Ba11In6O3 [I4/mcm]
functional: r²SCAN+rVV10
compression modulus: 35 GPa

Ni8Ge [I4/mmm]
functional: r²SCAN
D_calc: 9.29 g cm⁻³
signed distance to the hull of all other phases (positive above): 35 meV per atom
cohesion energy: 4.64 eV/atom
total density of states (TDOS) at EF: 0.91 per eV per atom

Ag24RhP7Te32 [P1]
functional: r²SCAN+rVV10
compression modulus: 35 GPa

beta-gallium(II) sulfide [P63/mmc]
functional: r²SCAN+rVV10
E_exfol: 15.5 meV/Å^2
E_exf (no vdW term): 2.5 meV/Å^2

(112) tetragonal barium cyanamide surface
functional: r²SCAN
surface formation energy: 0.51 J/m²

monoclinic stannous fluoride
functional: r²SCAN+rVV10
E_form: -2.45 eV/atom
experimental value: formation enthalpy -648.5 kJ/mol (298.15 K)

La2BiO2 [I4/mmm]
functional: r²SCAN
surface energy γ of the lowest-energy face in its most stable termination: 0.72 J/m²

La4Co3FeO12 [P-1]
functional: r²SCAN
volume per atom: 11.3 Å^3/atom

Ag2HgSiSe4 [I-4], (102) surface, atoms: as cut
functional: r²SCAN+rVV10
ionisation potential from a semi-local functional: 5.59 eV
electron affinity Eea calculated with a semilocal XC functional: 4.80 eV

(10-17) Mo3N2 surface [R-3m]
functional: r²SCAN+rVV10
work function Φ: 4.27 eV

SrHfSb2 [R-3m]
functional: the RPA on formation and cohesion (on r²SCAN's orbitals)
compound formation energy from RPA total energies: -0.86 eV/atom
cohesive energy E_coh from ACFDT-RPA: 4.20 eV/atom

Ag3PbP7 [P21/m]
functional: r²SCAN
volume per atom: 21.0 Å^3/atom

Cu8CrSn3Se4S8 [Cm]
functional: HSE
calculated band gap Eg: 0.00 eV

(001) Tb4Co2C3 surface [P2/m]
functional: r²SCAN
surface formation energy: 1.02 J/m²

LiNb2O5 [Cmcm]
functional: r²SCAN
D_calc: 4.52 g cm⁻³
signed distance to the hull of all other phases (positive above): 49 meV per atom
cohesion energy: 6.31 eV/atom
total density of states (TDOS) at EF: 0.14 per eV per atom

Ag3SeF2 [Immm]
functional: r²SCAN+rVV10
compression modulus: 78 GPa